Calculated properties

rev-vdW-DF2 with spin-orbit coupling gives a 5-layer stack of BN in Ab Bc Ab Ba Ab stacking (stacking sequence read from the bottom up, capital letters denote anions) (remark: not checked against measurements) an EC(M) − E_vac,top of -1.778 eV, a layer 1 character of the conduction-band minimum (bottom layer = 1) of 2 %, a layer 2 character of the conduction-band minimum (bottom layer = 1) of 24 %, a layer 3 character of the conduction-band minimum (bottom layer = 1) of 33 %, a layer 4 character of the conduction-band minimum (bottom layer = 1) of 31 % and a layer 5 character of the conduction-band minimum (bottom layer = 1) of 9 %.
HSE06 on r2SCAN+rVV10 geometries gives multilayer WSe₂ (layers: 5, stacking: AbA BaB AcA CbC BcB) (stacking sequence read from the bottom up, capital letters denote anions) (remark: not checked against measurements) a CBM energy at 0.53 of the distance from Γ to K, referenced to the top-surface vacuum level of -3.666 eV, a layer 1 character of the conduction-band minimum (bottom layer = 1) of 21 %, a layer 2 character of the conduction-band minimum (bottom layer = 1) of 40 %, a layer 3 character of the conduction-band minimum (bottom layer = 1) of 25 %, a layer 4 character of the conduction-band minimum (bottom layer = 1) of 11 % and a layer 5 character of the conduction-band minimum (bottom layer = 1) of 3 %.
rev-vdW-DF2 with spin-orbit coupling predicts that AbA-BcB-AbA-BcB-AbA-stacked 5-layer MoSe₂ (stacking sequence read from the bottom up, capital letters denote anions) (remark: not checked against measurements) has a CBM energy at 0.56 of the distance from Γ to K, referenced to the top-surface vacuum level of -4.287 eV, a layer 1 character of the conduction-band minimum (bottom layer = 1) of 10 %, a layer 2 character of the conduction-band minimum (bottom layer = 1) of 22 %, a layer 3 character of the conduction-band minimum (bottom layer = 1) of 37 %, a layer 4 character of the conduction-band minimum (bottom layer = 1) of 22 % and a layer 5 character of the conduction-band minimum (bottom layer = 1) of 10 %.
HSE06 on r2SCAN+rVV10 geometries predicts that a 5-layer stack of MoS2 in AbA BcB CaC BcB CaC stacking (sites lettered from the bottom, anions in capitals) (remark: not checked against measurements) has a CBM energy at the K point referenced to the top-surface vacuum level of -4.315 eV, a layer 1 character of the conduction-band minimum (bottom layer = 1) of 100 %, a layer 2 character of the conduction-band minimum (bottom layer = 1) of 0.00 %, a layer 3 character of the conduction-band minimum (bottom layer = 1) of 0.00 %, a layer 4 character of the conduction-band minimum (bottom layer = 1) of 0.00 % and a layer 5 character of the conduction-band minimum (bottom layer = 1) of 0.00 %.
rev-vdW-DF2 with spin-orbit coupling predicts that a 5-layer stack of WS2 in AbA BcB AbA BcB CbC stacking (stacking sequence read from the bottom up, capital letters denote anions) (remark: not checked against measurements) has a CBM energy at 0.53 of the distance from Γ to K, referenced to the top-surface vacuum level of -4.418 eV, a layer 1 character of the conduction-band minimum (bottom layer = 1) of 12 %, a layer 2 character of the conduction-band minimum (bottom layer = 1) of 23 %, a layer 3 character of the conduction-band minimum (bottom layer = 1) of 41 %, a layer 4 character of the conduction-band minimum (bottom layer = 1) of 20 % and a layer 5 character of the conduction-band minimum (bottom layer = 1) of 4 %.
rev-vdW-DF2 with spin-orbit coupling gives a 5-layer stack of GaSe in AbbA BccB AbbA BccB AbbA stacking (stacking sequence read from the bottom up, capital letters denote anions) (remark: not checked against measurements) a CBM energy at the Γ point referenced to the top-surface vacuum level of -4.412 eV, a layer 1 character of the conduction-band minimum (bottom layer = 1) of 16 %, a layer 2 character of the conduction-band minimum (bottom layer = 1) of 22 %, a layer 3 character of the conduction-band minimum (bottom layer = 1) of 25 %, a layer 4 character of the conduction-band minimum (bottom layer = 1) of 22 % and a layer 5 character of the conduction-band minimum (bottom layer = 1) of 16 %.